DFT results

## MgCl2(10-14) slab, reaction Mg(CNCH3)2* + 2 Cl* → Mg vacancy + MgCl2(CNCH3)2(g) at a top Mg atom (originally bonded to 5 Cl), 1.56 nm² cell
RPBE//r²SCAN+rVV10 results
remark: not checked against measurements; a state may be metastable
desorption energy of the etch product: 0.84 eV

## LaF3(0001), reaction La(dmae)3* → La vacancy + La(dmae)3(g) (dmae = 2-dimethylaminoethoxide) at a top La atom (originally bonded to 9 F), 1.33 nm² cell
ωB97M-V//r²SCAN+rVV10 results
remark: not checked against measurements; a state may be metastable; crowded by its periodic images
desorption energy of the etch product: 7.20 eV

## fluorinated (-111) facet of m-ZrO2 carrying 18.0 F per square nanometre, reaction Zr(NH2)4* → Zr vacancy + Zr(NH2)4(g) at a top Zr atom (originally bonded to 6 F; already out on the surface, 6.4 Å from its lattice site), in a rebuilt form of the surface, 1.33 nm² cell
r²SCAN+rVV10 results
remark: not checked against measurements; a state may be metastable; includes a rearrangement of the surface; the surface has many rebuilt forms, and lower ones may exist; the surface is metastable, as it has a lower form
desorption energy of the etch product: 4.63 eV

## HfF4(-111) slab, reaction HfH* + 3 F* → Hf vacancy + HfHF3(g) at a top Hf atom (originally bonded to 6 F), 1.78 nm² cell
r²SCAN+rVV10 results
remark: not checked against measurements
desorption energy of the etch product: 3.00 eV

## SrF2(111) slab, reaction Sr(NMe2)2* → Sr vacancy + Sr(NMe2)2(g) at a top Sr atom (originally bonded to 7 F), 1.29 nm² cell
RPBE//r²SCAN+rVV10 results
remark: not checked against measurements
desorption energy of the etch product: 3.10 eV

## InF3(01-12) slab, reaction In(OH)2* + F* → In vacancy + InF(OH)2(g) at a top In atom (originally bonded to 6 F), 1.17 nm² cell
r²SCAN+rVV10 results
remark: not checked against measurements
desorption energy of the etch product: 5.35 eV

## CuCl(110) slab, reaction Cu(SMe2)2* + Cl* → Cu vacancy + CuCl(SMe2)2(g) at a top Cu atom (originally bonded to 3 Cl), 1.60 nm² cell
HSE06-D3(BJ)//r²SCAN+rVV10 results
remark: not checked against measurements; the whole slab distorted, so it may not be the real surface
desorption energy of the etch product: 2.42 eV

## FeCl2(10-14), reaction Fe(CH3CN)2* + 2 Cl* → Fe vacancy + FeCl2(CH3CN)2(g) at a top Fe atom (originally bonded to 5 Cl), 1.50 nm² cell
rev-vdW-DF2//r²SCAN+rVV10 results
remark: not checked against measurements; includes a rearrangement of the surface; its electronic state is in doubt; the vacancy's form may be peculiar to r2SCAN+rVV10
desorption energy of the etch product: 1.06 eV

## amorphous AlF3, reaction Al(CO)* + 3 F* → Al vacancy + AlF3(CO)(g) at a top Al atom (originally bonded to 5 F), 1.39 nm² cell
r²SCAN+rVV10 results
remark: not checked against measurements; a state may be metastable; one site of one small amorphous model
desorption energy of the etch product: 3.77 eV

## CuI(110) slab, reaction Cu(PMe3)2* + I* → Cu vacancy + CuI(PMe3)2(g) at a top Cu atom (originally bonded to 3 I), 1.52 nm² cell
HSE06-D3(BJ)//r²SCAN+rVV10 results
remark: not checked against measurements; includes a rearrangement of the surface; the vacancy's form may be peculiar to r2SCAN+rVV10
desorption energy of the etch product: 3.58 eV

## fivefold site of CrF3(01-12), reaction Cr(acac)2* + F* → Cr vacancy + CrF(acac)2(g) at a top Cr atom (originally bonded to 5 F), 1.27 nm² cell
RPBE//r²SCAN+rVV10 results
remark: not checked against measurements; a state may be metastable; crowded by its periodic images; includes a rearrangement of the surface
desorption energy of the etch product: 1.41 eV

## amorphous ZrF4, reaction Zr(NMe2)3* + F* → Zr vacancy + ZrF(NMe2)3(g) at a top Zr atom (originally bonded to 6 F), 1.39 nm² cell
HSE06-D3(BJ)//r²SCAN+rVV10 results
remark: not checked against measurements; a state may be metastable; one site of one small amorphous model
desorption energy of the etch product: 3.22 eV

## HfF4(-111) slab, reaction Hf(NMe2)3* + F* → Hf vacancy + HfF(NMe2)3(g) at a top Hf atom (originally bonded to 6 F), 1.78 nm² cell
ωB97M-V//r²SCAN+rVV10 results
remark: not checked against measurements; a state may be metastable
desorption energy of the etch product: 3.65 eV

## CuBr(110) slab, reaction Cu(CO)2* + Br* → Cu vacancy + CuBr(CO)2(g) at a top Cu atom (originally bonded to 3 Br), 1.78 nm² cell
RPBE//r²SCAN+rVV10 results
remark: not checked against measurements; a state may be metastable; the whole slab distorted, so it may not be the real surface
desorption energy of the etch product: 0.42 eV

## ZnF2(110) slab, reaction Zn(NMe3)2* + 2 F* → Zn vacancy + ZnF2(NMe3)2(g) at a top Zn atom (originally bonded to 5 F), 1.65 nm² cell
RPBE//r²SCAN+rVV10 results
remark: not checked against measurements; a state may be metastable
desorption energy of the etch product: 0.74 eV

## fluorinated MgO(111), with 13.1 F per nm², reaction Mg(CH3)2* → Mg vacancy + Mg(CH3)2(g) at a top Mg atom (originally bonded to 3 O and 3 F), 1.22 nm² cell
HSE06-D3(BJ)//r²SCAN+rVV10 results
remark: not checked against measurements
desorption energy of the etch product: 5.11 eV

## MgF2(110) slab, reaction Mg(en)* + 2 F* → Mg vacancy + MgF2(en)(g) (en = ethylenediamine) at a top Mg atom (originally bonded to 5 F), 1.58 nm² cell
RPBE//r²SCAN+rVV10 results
remark: not checked against measurements
desorption energy of the etch product: 4.17 eV

## (10-14) CoCl2 with one additional CoCl2 unit, reaction Co(NMe3)2* + 2 Cl* → CoCl2(NMe3)2(g) at the added Co atom (originally bonded to 4 Cl), 1.49 nm² cell
HSE06-D3(BJ)//r²SCAN+rVV10 results
remark: not checked against measurements
desorption energy of the etch product: 1.36 eV

## NiF2(110), reaction Ni(OCH3)2* → Ni vacancy + Ni(OCH3)2(g) at a top Ni atom (originally bonded to 5 F), 1.20 nm² cell
rev-vdW-DF2//r²SCAN+rVV10 results
remark: not checked against measurements
desorption energy of the etch product: 4.22 eV

## LaCl3(10-10) slab, reaction La(tfac)2* + Cl* → La vacancy + LaCl(tfac)2(g) (tfac = trifluoroacetylacetonate) at a top La atom (originally bonded to 8 Cl), 1.96 nm² cell
HSE06-D3(BJ)//r²SCAN+rVV10 results
remark: not checked against measurements
desorption energy of the etch product: 4.44 eV

## SnF4(001) slab, reaction Sn(acnac)2* + 2 F* → Sn vacancy + SnF2(acnac)2(g) (acnac = 4-iminopent-2-en-2-olate) at a top Sn atom (originally bonded to 6 F), 1.65 nm² cell
rev-vdW-DF2//r²SCAN+rVV10 results
remark: not checked against measurements
desorption energy of the etch product: 3.58 eV

## MnCl2(10-14), reaction MnI2* → Mn vacancy + MnI2(g) at a top Mn atom (originally bonded to 5 Cl), 1.58 nm² cell
HSE06-D3(BJ)//r²SCAN+rVV10 results
remark: not checked against measurements
desorption energy of the etch product: 3.14 eV

## fluorinated alpha-Al2O3(0001), 10.2 F/nm², reaction Al(NH2)2* + F* → Al vacancy + AlF(NH2)2(g) at a top Al atom (originally bonded to 3 F and 3 O), in a rebuilt form of the surface, 1.37 nm² cell
r²SCAN+rVV10 results
remark: not checked against measurements; the surface has many rebuilt forms, and lower ones may exist
desorption energy of the etch product: 6.44 eV

## fivefold site of ScF3(100), reaction Sc(SCH3)3* → Sc vacancy + Sc(SCH3)3(g) at a top Sc atom (originally bonded to 5 F), 1.62 nm² cell
HSE06-D3(BJ)//r²SCAN+rVV10 results
remark: not checked against measurements; a state may be metastable; includes a rearrangement of the surface; the vacancy's form may be peculiar to r2SCAN+rVV10
desorption energy of the etch product: 6.30 eV

## (01-12) GaF3 with one additional GaF3 unit, reaction Ga(NH3)2* + 3 F* → GaF3(NH3)2(g) at the added Ga atom (originally bonded to 6 F), 2.01 nm² cell
rev-vdW-DF2//r²SCAN+rVV10 results
remark: not checked against measurements; a state may be metastable
desorption energy of the etch product: 3.16 eV

## fluorinated anatase TiO2(101), with 10.3 F per nm², reaction Ti(NH3)2* + 4 F* → Ti vacancy + TiF4(NH3)2(g) at a top Ti atom (originally bonded to 4 O and 2 F), 1.16 nm² cell
rev-vdW-DF2//r²SCAN+rVV10 results
remark: not checked against measurements; a state may be metastable
desorption energy of the etch product: 2.90 eV

## bare NiO(100), reaction NiCl2(py)* + 2 H* (on O) → Ni vacancy holding 2 H + NiCl2(py)(g) (py = pyridine) at a top Ni atom (originally bonded to 5 O), 1.38 nm² cell
ωB97M-V//r²SCAN+rVV10 results
remark: not checked against measurements
desorption energy of the etch product: 3.09 eV

## fluorine-terminated rutile SnO2(110) at 9.3 F nm⁻², reaction Sn(CO)* + 4 F* → Sn vacancy + SnF4(CO)(g) at a top Sn atom (originally bonded to 5 O and 1 F), 1.29 nm² cell
r²SCAN+rVV10 results
remark: not checked against measurements; a state may be metastable; sensitive to the slab's thickness
desorption energy of the etch product: 4.41 eV

## NiCl2(10-14), reaction Ni(acnac)* + Cl* → Ni vacancy + NiCl(acnac)(g) (acnac = 4-iminopent-2-en-2-olate) at a top Ni atom (originally bonded to 5 Cl), 1.44 nm² cell
rev-vdW-DF2//r²SCAN+rVV10 results
remark: not checked against measurements; another spin state is close in energy
desorption energy of the etch product: 2.45 eV

## adsorbate-free Y2O3(111) (bixbyite), reaction Y(dmae)3* + 3 H* (on O) → Y vacancy holding 3 H + Y(dmae)3(g) (dmae = 2-dimethylaminoethoxide) at a top Y atom (originally bonded to 5 O), 1.94 nm² cell
ωB97M-V//r²SCAN+rVV10 results
remark: not checked against measurements; a state may be metastable
desorption energy of the etch product: 7.25 eV

## LiF(100), reaction Li(acnac)* → Li vacancy + Li(acnac)(g) (acnac = 4-iminopent-2-en-2-olate) at a top Li atom (originally bonded to 5 F), 1.18 nm² cell
r²SCAN+rVV10 results
remark: not checked against measurements
desorption energy of the etch product: 2.42 eV